crystal; case; functional; remark; result
ZrO2 in the polar orthorhombic Pca2_1 structure doped with Ge at 3.12% of cation sites and containing uncompensated O vacancies at 1.56% of O sites; fully relaxed, one Zr31GeO63 SQS, uniform switching through the tetragonal P4_2/nmc structure; HSE06 on r2SCAN+rVV10 geometries; -; calculated band gap (at the transition state) 3.85 eV
anatase TiO2 co-doped with 1 Y on Ti and 1 Cl on O sites per 8 formula units; energetically preferred among sampled configurations, mechanically free, P1 structure; GGA-PBEsol; "not checked against measurements; functionals give different space groups"; calculated band gap 2.29 eV
GaN:Sc (50 cat%), layered hexagonal structure with the layers fixed flat; ε_xx = ε_yy = -1% referred to the wurtzite phase's (0001) plane, one SQS realization, Ga24Sc24N48; HSE06 on r2SCAN+rVV10 geometries; this method missed its lab check; calculated band gap (counting any defect levels) 2.60 eV
vacancy-compensated Ni-doped HfO2 (monoclinic, P21/c) with 9.38% Ni on cation sites and 4.69% vacancies on O sites; σ = 0, single SQS configuration, Hf29Ni3O61; r2SCAN+rVV10; not checked against measurements; calculated band gap (counting any defect levels) 2.15 eV